Calculated properties

Task: estimate the r2SCAN result for AgLa₂Y₂ (#139).
Answer: net magnetic moment μ 0.25 μB/atom

Task: estimate the r2SCAN+rVV10 result for LiPaRbSe₃ (#63).
Answer: average volume per atom 28.6 Å³ per atom

Task: estimate the r2SCAN+U result for CCe₃Cl₅ (#15).
Answer: mean energy of the filled chlorine 3p states measured from the valence band edge -4.64 eV

Q: What does r2SCAN give for Rh₂ScY (#123)?
A: The absorption cross section per unit volume of a small sphere in water from 400 to 700 nm is 23 μm²/μm³ and the absorption cross section per unit volume of a small sphere in water from 700 to 1350 nm is 5.9 μm²/μm³.